Simulation summary

Formula; Case; Theory; Result
transition state of the gas-phase reaction Ru(C2H5)Cp(CO)2 + Si(CH3)(OSiH3)3 → Ru(CH3)Cp(CO)2 + Si(OSiH3)3(CH2CH3); "singlet path; second reactant: a molecular model of a methyl; surface modeled: a low-k organosilicate"; ωB97X-D3(BJ); "breaking Ru–C bond length 2.12 Å; MBO of the breaking Ru–C bond 0.78; breaking Si–C bond length 1.98 Å; MBO of the breaking Si–C bond 0.88; Ru···C separation in the nascent bond 2.33 Å; MBO(Ru···C) for the bond being formed 0.36"
the gas-phase ligand exchange Ru(CH3)F4 + Al(CH3)3 → Ru(CH3)2F3 + Al(CH3)2F; -; ωB97X-D3(BJ); "length of the new ruthenium–carbon bond in the first reaction product 2.03 Å; first-product Mayer bond order for the newly created Ru–C bond 1.06; Hirshfeld partial charge on the Ru atom of the first product 0.81 e; length of the newly formed Al–F bond in the second product 1.67 Å; Al-F Mayer BO (bond formed, product 2) 1.06; partial atomic charge of aluminum in the second product (Hirshfeld method) 0.65 e"